First-principles data

formula  space group  method  result
trigonal PtLaSbO<sub>6</sub>  P312  r2SCAN  m<sub>h</sub>* (ab plane) 3.6 m0; hole eff. mass (c direction) 3.0 m0
orthorhombic InMg<sub>2</sub>NaF<sub>8</sub>  Cmmm  r2SCAN  calculated minimum direct band gap 5.85 eV
double perovskite barium holmium niobate  -  r2SCAN  maximum oxygen nuclear quadrupole resonance (NQR) frequency 0.216 MHz
cubic Zn<sub>2</sub>ZrHf  Fm-3m  r2SCAN  enthalpy of formation -0.3 eV per atom